DFT results

We ran r²SCAN+rVV10 on Ba4PBiO in I4mm and found that its formation energy from the elements is -1.7 eV atom⁻¹.